DFT results

Q: What does r²SCAN+U give for ZnCoP2O7 (P21/c)?
A: The mean Bader basin volume (Zn) is 9.8 Å³, the mean Bader basin volume (Co) is 9.7 Å³, the mean Bader basin volume (P) is 2.7 Å³ and the mean Bader basin volume (O) is 13.7 Å³.